First-principles data

According to r2SCAN + spin-orbit coupling, cadmium zinc oxide (CdZnO₂) (Pmn2₁, #31) (remark: The undoped crystal's own electrons and holes change the coefficient by 10 μV/K or more up to 10¹⁹ per cm³ at 600 K and up to 10²⁰ at 900 K, and the second set's often at heavier doping and lower temperature too. Those values, of which some even have their sign reversed, hang on the gap, and on giving electrons and holes the same relaxation time. r2SCAN usually makes a gap too narrow. HSE06 gives these bands a gap of 1.47 eV) has a undoped conductivity over relaxation time (a, 300 K) of 0.0016 ×10¹⁸ per Ω m s, a undoped conductivity over relaxation time (a, 600 K) of 0.17 ×10¹⁸ per Ω m s, a undoped conductivity over relaxation time (a, 900 K) of 0.90 ×10¹⁸ per Ω m s, a undoped conductivity over relaxation time (b, 300 K) of 0.0019 ×10¹⁸ per Ω m s, a undoped conductivity over relaxation time (b, 600 K) of 0.19 ×10¹⁸ per Ω m s and a undoped conductivity over relaxation time (b, 900 K) of 1.0 ×10¹⁸ per Ω m s.
According to r2SCAN, cadmium metagermanate perovskite (remark: without LO-TO splitting) has a highest zone-center phonon of 747 cm⁻¹.
According to r2SCAN, intermetallic Pt₇Cu (Fm3̄m, #225) has a strongest Raman line efficiency of 0 ×10⁻⁹ per cm per sr and a total Raman efficiency of 0 ×10⁻⁹ per cm per sr.
At the r2SCAN + spin-orbit coupling level, ZnGa₃ON₃ (P1, #1) shows a undoped conductivity over relaxation time (best conducting, 900 K) of 0.00027 ×10¹⁸ per Ω m s, a undoped conductivity over relaxation time (second, 900 K) of 0.00026 ×10¹⁸ per Ω m s and a undoped conductivity over relaxation time (third, 900 K) of 0.00023 ×10¹⁸ per Ω m s.
According to r2SCAN+rVV10, cesium lanthanum cerium sulfide (Cs₂La₂CeS₆) (C2/m, #12) (evaluated at temperature T = 300 K) has a frequency below which heat is carried in 100 nm grains (50%) of 65 cm-1 and a frequency below which heat is carried in 100 nm grains (90%) of 118 cm-1.
At the r2SCAN level, intermetallic NdZn₅ (P6/mmm, #191) shows a phonon-limited resistivity at 300 K of 27.0 μΩ cm.
At the r2SCAN level, Fe2HfGe (Fm-3m) shows a vibrational free energy (50 K) of 38 meV/atom, a vibrational free energy (100 K) of 36 meV/atom, a vibrational free energy (200 K) of 23 meV/atom, a vibrational free energy (298 K) of 0.0 meV/atom, a vibrational free energy (600 K) of -115 meV/atom and a vibrational free energy (1000 K) of -325 meV/atom.
According to HSE06, Ba 3d5/2 core electrons in barium tungsten oxide (Ba₃W₂O₉) (R3̄c, #167) has a binding energy from the valence band top of 773.48 eV.